[DFT (r2SCAN)] CsAcCdTe3 (Cmcm): energy given off on taking up O2 = 6.65 eV per molecule, mass that the first step takes up as O2 = 1.5 %